| crystal | symmetry | method | result |
|---|---|---|---|
| Bi<sub>4</sub>(P<sub>2</sub>Se<sub>6</sub>)<sub>3</sub> | P-1, triclinic | r2SCAN+rVV10 | hole mass along an axis tilted 21° from [11−1] 3.8 m₀; hole mass along an axis tilted 19° from [011] 5.3 m₀; hole mass along an axis tilted 36° from [1−11] 6.5 m₀ |
| C<sub>4</sub>H<sub>4</sub>N<sub>4</sub>Cl<sub>2</sub> | P2<sub>1</sub>/c, monoclinic | r2SCAN+rVV10 | hole eff. mass (8° from a) 2.8 m₀; m<sub>h</sub>* (8° from c*) 14 m₀; hole eff. mass (b direction) 46 m₀ |
| C6H12O6 | P21 | r2SCAN+rVV10 | hole mass along an axis tilted 7° from [10−1] 3.7 m₀; hole mass along an axis tilted 13° from [101] 4.7 m₀ |
| CuBe2GaS4 | I-42m | DFT (r2SCAN) | in-plane (ab) hole effective mass 0.93 m₀; effective mass of holes in the c direction 1.1 m₀ |
| C<sub>6</sub>H<sub>24</sub>Cl<sub>6</sub>N<sub>3</sub>Sb | P-1, triclinic | r2SCAN+rVV10 | hole eff. mass (8° from a) 10 m₀ |
| (HNO<sub>3</sub>)(XeF<sub>2</sub>) | Pnma, orthorhombic | r2SCAN+rVV10 | hole mass along the a-axis 5.5 m₀; effective mass of holes in the c direction 31 m₀; hole eff. mass (b direction) 33 m₀ |
| Na<sub>2</sub>VBr<sub>2</sub>Cl<sub>2</sub> | Cmmm, orthorhombic | r2SCAN+U+rVV10 | effective mass of holes in the c direction 11 m₀; hole eff. mass (b direction) 24 m₀; hole mass along the a-axis 40 m₀ |
| Ba<sub>3</sub>Sc<sub>2</sub>O<sub>5</sub>Br<sub>2</sub> | I4/mmm, tetragonal | r2SCAN+rVV10 | in-plane (ab) hole effective mass 1.6 m₀ |
| Na2BaSiS4 | I-42m | r2SCAN+rVV10 | in-plane (ab) hole effective mass 1.4 m₀; effective mass of holes in the c direction 1.7 m₀ |
| C29H32N4O4 | I-4 | r2SCAN+rVV10 | in-plane (ab) hole effective mass 36 m₀; effective mass of holes in the c direction 9.8 m₀ |
| C<sub>7</sub>H<sub>8</sub>N<sub>2</sub>O<sub>3</sub>S | P-1, triclinic | r2SCAN+rVV10 | hole mass along an axis tilted 8° from [111] 20 m₀; hole mass along an axis tilted 13° from [1−10] 27 m₀ |
| Ca2Y3Si3O13 | P63/m | DFT (r2SCAN) | in-plane (ab) hole effective mass 10 m₀; effective mass of holes in the c direction 3.9 m₀ |